DFT results

r²SCAN predicts that Sb migration by the vacancy mechanism in RuTi [Pm-3m] (on Ru's site, paired with a vacancy of Ru, rich limits set by the pure elements or spontaneous vacancies, ignoring other compounds) (remark: this method missed its lab check; a structure wasn't relaxed in its final electronic state; an upper bound; diffusion in real samples may be far faster) has a Q with thermal equilibrium vacancies (Ru-rich limit) of 6.89 eV and a Q with thermal equilibrium vacancies (Ti-rich limit) of 5.19 eV.
optB86b-vdW on r2SCAN geometries gives Ru diffusing by the vacancy mechanism in HfC [Fm-3m, no. 225] (at a Hf lattice site with a paired Hf vacancy, rich limits bounded by the pure elements or by spontaneously forming vacancies, no competing compounds included) (remark: the same calculation in r2SCAN missed its lab check; a lower path may be missing; diffusion in real samples may be far faster) a Q with thermal equilibrium vacancies (Hf-rich limit) of 11.57 eV and a Q with thermal equilibrium vacancies (C-rich limit) of 10.15 eV.
optB86b-vdW on r2SCAN geometries gives Mn diffusing by the vacancy mechanism in Ti3SiC2 [P63/mmc, no. 194] (on the Si sublattice, in a pair with one Si vacancy) (remark: the same calculation in r2SCAN missed its lab check; diffusion in real samples may be far faster) a diffusion activation energy at the equilibrium vacancy concentration, bulk Si reference of 3.12 eV.